1. single interstitial W atom in a-WN, initially placed in the largest voids and relaxed, averaged over sites: r2SCAN (remark: a learned potential made the glass) Bader partial charge of tungsten at the transition state of the lowest-activation-energy hop 1.63 e, atomic volume of W from Bader analysis, saddle point of the easiest hop 13.5 Å3, W magmom at the transition state of the easiest hop 0.0 μB, first-neighbor distance of W at the saddle of the hop with the lowest activation energy 1.94 Å
2. gaseous CuCp(C2Me2), name: (2-butyne)(cyclopentadienyl)copper: binary-encounter-Bethe (BEB) theory on Hartree-Fock orbitals with an ωB97M-V threshold (remark: not checked against measurements; Hartree-Fock's electronic state may differ from DFT's) σ_max (total electron-impact ionization) 22.3 Å², electron ionization (EI) cross-section peak energy 84 eV
3. bare Ru(0001), surface Ru atom (bonded to 9 Ru, and to C of the adsorbate; 0.1 Å above the adsorbate-free surface's top heavy atom; one of 2 alike) beside the adsorbed product of the step ZnEt* → Zn* + Et* (earlier: ZnEt2 dissociates at its bond to Et), coverage 0.99 per nm²: r2SCAN ΔSCF on r2SCAN+rVV10 geometries (remark: its lab check passed, but had no case like this; the product may have lower forms) Ru 3d5/2 binding energy (referenced to the Fermi level, calibrated to one measured line) 279.78 eV, ΔBE(Ru 3d5/2) vs. the substrate peak -0.22 eV, Ru 3d5/2 initial-state shift vs. the substrate line -0.15 eV, final-state contribution to the Ru 3d5/2 core-level shift relative to the substrate peak -0.07 eV
4. a-InGaZnO4 cooled at a rate of 270 × 10¹² K/s, hydroxyl's O at interstitial H (charge -1; with two electrons trapped on metals): r2SCAN ΔSCF (remark: a learned potential made the glass; without the cell's charged background, about 0.2 eV higher per unit of positive charge; some sites may ionize in a larger cell; some sites aren't minima in HSE06; most sites include a lasting rearrangement of the glass; most sites are probably less stable than at charge +1) ΔBE(O 1s) vs. the defect-free film's O mean, avg. of the 3 sites bonded to 1 In + 1 Ga 1.71 eV, average O 1s binding energy shift of the 4 O atoms coordinated by 1 In, 1 Ga and 1 Zn, with respect to the O average in the defect-free film 1.56 eV, ΔBE(O 1s) vs. the defect-free film's O mean, avg. of the 4 sites bonded to 1 In + 2 Zn 1.17 eV
5. a-In–Ga–Zn–O with cation ratio In:Ga:Zn = 1:1:4, O atom (bonded to 1 In and 3 Zn at 1.94 to 2.21 Å), quenched, defect-free, sample ID 3: LAK on r2SCAN geometries (remark: such values missed their lab check; a learned potential made the glass; the sign means little, as η is near 1) ¹⁷O C_Q -2.49 MHz
6. gaseous SiBr4⁻, doublet, anion of: silicon tetrabromide: ωB97X-D3(BJ) center-to-ligand d_min(Si–Br) 2.274 Å, maximum centre-to-ligand Si–Br distance 2.427 Å, smallest bromine–silicon–bromine angle 99 deg, largest ∠Br–Si–Br 152 deg
7. •Si≡O_3 centre near the Si(001)/SiO2 interface (model 2), 2.6 Å into the amorphous SiO2 from interface 1, total charge 0, reaction: Si• + HF → Si-F + H: HISS + transition-state theory with a kT/h prefactor (remark: one path at one site in one model; the released atom ends up bonded, not free; may include a change elsewhere in the stack; the reactants have a lower arrangement; not checked against measurements) log10 of the zero-point-energy-corrected forward reaction frequency in Hz (s⁻¹) at 125 °C 7.7, log10 of the zero-point-energy-corrected forward reaction frequency in Hz (s⁻¹) at 400 °C 10.0
8. B3 AlP, F_{i} defect: HSE06 (remark: a lower state may be missing; this method missed its lab check) (-/+) transition level above the valence band 0.71 eV, (-/+) transition level below the conduction band 1.57 eV